Simulation summary

With HSE06, we obtain for a sheet of WS2 (two layers, turned 180°, S over a hollow) a calculated smallest direct gap of 2.376 eV.
With PBE+D3(BJ), we obtain for a sheet of InGaS2 (two layers, parallel, S over Ga) a calculated smallest direct gap of 1.428 eV.
With PBE+D3(BJ), we obtain for a sheet of BiSbTe3 (two layers, turned 180°, Te over a deeper Te) a calculated smallest direct gap of 0.559 eV.
Calculations on a sheet of SbGaSe2S (two layers, parallel, Se over Se) with r2SCAN+rVV10 yield a calculated smallest direct gap of 1.194 eV.